First-principles data

HSE06@PBE predicts that GeSi5 (space group I-4m2) has a theoretical band gap of 1.10 eV.